First-principles data

Compound	Symmetry	Functional	Remark	Mixing energy relative to TeOSe and TeOS in the P21/m structure [meV/atom]
Te2O2SeS	Pm	r²SCAN+D3(BJ)	doubtful: the cell and its end members may not have kept one structure	2.499